First-principles data

* Au on GaP(001): r2SCAN with HSE06 band edges (remark: this method failed a lab check: a barrier's change between two contacts on one III–V crystal; this method failed a lab check: a barrier's change between two nitrides or other such compounds on Si or Ge) Schottky barrier Φn 1.35 eV, Schottky barrier Φp 0.882 eV; vs experiment: Au on GaP: Schottky barrier for electrons = 1.3 eV (300 K), Schottky barrier for holes = 0.72 eV (p-type, internal photoemission)
* Fm-3m ScSe(100) on Pnma Sb2Se3(100), fit 2: r2SCAN+rVV10 with HSE06 band edges (remark: this method failed a lab check: a barrier's change between two metals on one substrate) Schottky barrier Φn 0.0467 eV, Schottky barrier Φp 1.29 eV
* Fm-3m Pt(100) on Pm-3m HoHg(100): r2SCAN+rVV10 W_sep 5.43 J/m², minimum interfacial distance 2.54 Å, contact potential difference Φ(film) − Φ(substrate) 2.40 eV
* Ga(001) [Cmce]/LaCd(110) [Pm-3m] stack: r2SCAN+rVV10 W_sep 1.98 J/m², minimum interfacial distance 2.70 Å, contact potential difference Φ(film) − Φ(substrate) 0.988 eV
* Li2Te(111) [Fm-3m]/La2O2Te(102) [I4/mmm] stack, lattice match 4: r2SCAN+rVV10 W_sep 0.707 J/m², minimum interfacial distance 1.86 Å, interface dipole 0.694 eV
* AlGaAs2(001) [P-4m2] [zincblende (100)] on a SiO2(001) [I-42d] substrate: r2SCAN+rVV10 with HSE06 band edges barrier height for holes going from the film to the substrate 4.85 eV, barrier height for electrons going from the substrate to the film -1.23 eV
* Y2Ge (Cmcm): DFT (r2SCAN) volume per atom 26.6 Å³ per atom
* P212121 BeO2H2(001) on F-43m BP(100): r2SCAN+rVV10 with HSE06 band edges barrier height for holes going from the film to the substrate -3.63 eV, barrier height for electrons going from the substrate to the film 2.02 eV
* Pnma Ca2Ge(100) on F-43m AgI(100): r2SCAN+rVV10 W_sep 1.22 J/m², minimum interfacial distance 2.45 Å, interface dipole -1.42 eV
* LaMg2(100) [Fd-3m]/RuO2(110) [P42/mnm] stack: r2SCAN+rVV10 W_sep 4.20 J/m², minimum interfacial distance 1.95 Å, contact potential difference Φ(film) − Φ(substrate) -2.50 eV
* Pt(001)/LaInO3(100) (orthorhombic perovskite type) interface: r2SCAN+rVV10 (remark: this method failed a lab check: a work of adhesion's change between two substrates) W_sep 1.85 J/m², W_adh (upper limit 2 × metal surface energy) 1.85 J/m², wetting angle θ 105 deg
* Al(111)/NaCl(001) (rock salt type) interface: r2SCAN+rVV10 (remark: this method failed a lab check: a work of adhesion's change between two substrates) W_sep 0.250 J/m², W_adh (upper limit 2 × metal surface energy) 0.254 J/m², wetting angle θ 139 deg; vs experiment: Al on NaCl: work of adhesion = 0.334 J/m²
* MgTe(10-10) [P63mc] on a SrTiO3(100) [Pm-3m] substrate, lattice match 2: r2SCAN+rVV10 with HSE06 band edges barrier height for holes going from the film to the substrate 2.55 eV, barrier height for electrons going from the substrate to the film 2.33 eV
* P4/mmm FePt(001) on P4/nmm CaHI(001): r2SCAN+rVV10 minimum interfacial distance 2.89 Å, interface dipole 1.14 eV
* Ni3Se2(01-12) [R32] on top of GaAs(100) [F-43m], lattice match 2: r2SCAN+rVV10 with HSE06 band edges (remark: this method failed a lab check: a barrier's change between two metals on one substrate) Schottky barrier Φn 0.757 eV, Schottky barrier Φp 0.549 eV
* Sr(10-11) [P63/mmc]/KZnF3(100) [Pm-3m] stack: r2SCAN+rVV10 (remark: this method failed a lab check: work of separation) W_sep 0.437 J/m²
* Fe3Al(111) [Fm-3m]/PtS2(0001) [P-3m1] stack: r2SCAN+rVV10 minimum interfacial distance 2.20 Å, interface dipole -1.92 eV
* P4/nmm ZrSiSe(001) on P4/mmm TlAlF4(001): r2SCAN+rVV10 minimum interfacial distance 3.65 Å, interface dipole 0.287 eV
* Nd2O2Se(01-11) [P-3m1] on a CuGaS2(101) [I-42d] substrate: r2SCAN+rVV10 with HSE06 band edges (remark: 4f levels left out) barrier height for holes going from the film to the substrate 0.181 eV, barrier height for electrons going from the substrate to the film 0.980 eV
* ScB2(0001) [P6/mmm]/Mg(0001) [P63/mmc] stack: r2SCAN+rVV10 W_sep 4.46 J/m², minimum interfacial distance 2.45 Å, contact potential difference Φ(film) − Φ(substrate) 1.84 eV
* NaMgF3(010) [Pnma] on a GaAs(110) [F-43m] substrate: r2SCAN+rVV10 with HSE06 band edges barrier height for holes going from the film to the substrate -5.71 eV, barrier height for electrons going from the substrate to the film 2.59 eV
* CaMg2Sb2(0001) [P-3m1] on a MoSe2(0001) [P63/mmc] substrate: r2SCAN+rVV10 with HSE06 band edges barrier height for holes going from the film to the substrate 1.33 eV, barrier height for electrons going from the substrate to the film 1.10 eV
* AgIn5Se8(001) [P-42m]/GaAs(100) [F-43m] stack, lattice match 2: r2SCAN+rVV10 W_sep 0.778 J/m², minimum interfacial distance 2.51 Å, interface dipole -0.468 eV
* Ag(001)/CaF2(110) (fluorite type) interface: r2SCAN+rVV10 with HSE06 band edges Schottky barrier Φn 4.30 eV